First-principles data

1. the gas-phase dissociation Ir(MeCp)(cod) → Ir(MeCp) + cod, cod: 1,5-cyclooctadiene: B2GP-PLYP-D3(BJ)//ωB97X-D3(BJ) (remark: not checked against measurements) 0 K bond dissociation energy 5.71 eV
2. gas-phase dissociation BH(NMe2)2 → B(NMe2)2 + H: ωB97M-V//ωB97X-D3(BJ) (remark: not checked against measurements) 0 K bond dissociation energy 4.57 eV
3. Mo(CO)₂(NO) → Mo(CO)₂ + NO (gas phase): r²SCAN-D4//ωB97X-D3(BJ) (remark: not checked against measurements; a ground state's spin is unsure) 0 K bond dissociation energy 3.17 eV
4. AsFBr + Br channel of gas-phase AsFBr₂ dissociation: PBE0-D3(BJ)//ωB97X-D3(BJ) (remark: not checked against measurements) 0 K bond dissociation energy 2.73 eV